Crystal  Symmetry  Case  Functional  Result
LiZr3Pd2N  Fd-3m  -  PBEsol  G 64 GPa; elastic modulus (E) 169 GPa
Zn4GeS6  I-42d  -  HSE06  enthalpy of formation -0.80 eV/atom
ScInN2  I4_1/amd  -  r2SCAN  average volume per atom 12.0 Å3/atom
La3InSe6  P2_12_12  -  r2SCAN  magnetization M 0.00 μB per atom
CsGdZnSe3  Cmcm  -  r2SCAN+rVV10  max. atomic moment 6.98 μB; spontaneous magnetization 0.00 T; lowest energy among non-FM spin configurations, referenced to FM -2 meV per magnetic atom
Cu2ZnSnTeSe3  Cm  -  derived from HSE06, and from the study of doping limits (r2SCAN+rVV10, against HSE06's band edges)  Fermi energy range ΔEF between the two doping limits 0.41 eV
Sc3Pb2N2  P-3m1  -  r2SCAN  crystallographic density Dx 7.77 g cm⁻³; formation energy with respect to competing phases 86 meV/atom; atomization energy per atom 5.21 eV/atom; D(EF) 0.22 per eV per atom
PtTe6  R-3  (10-11) surface  r2SCAN+rVV10  WF 4.82 eV
Sr3Ca3RhPd2  P-62m  (10-10) surface  r2SCAN+rVV10  surface formation energy 0.64 J m⁻²
WSb2O6  Pc  -  r2SCAN  enthalpy of formation -1.83 eV/atom
Al2TiO5  Pnma  -  r2SCAN  incompressibility 207 GPa
ZnO  Immm  -  DD-r2SCANH with spin-orbit coupling  DD-r²SCANH direct–fundamental gap difference Eg,dir − Eg 0.18 eV
AgZn3GaS5  P1  -  r2SCAN  G 29 GPa; elastic modulus (E) 78 GPa
W7As2  I4/mmm  -  r2SCAN  magnetization M 0.00 μB per atom
LiBaAl3N4  Cm  -  G0W0 with the Bethe-Salpeter equation (from r2SCAN)  calculated optical energy gap from BSE on top of G0W0 3.19 eV; lowest direct exciton energy (G0W0+BSE) 3.26 eV; calculated electron–hole binding energy counted in the optical gap E_opt 0.42 eV
chalcopyrite ZnSiP2  I-42d  neutral missing Zn atom (v(Zn)), Zn-rich regime  r2SCAN+rVV10  defect formation enthalpy ΔHf 3.53 eV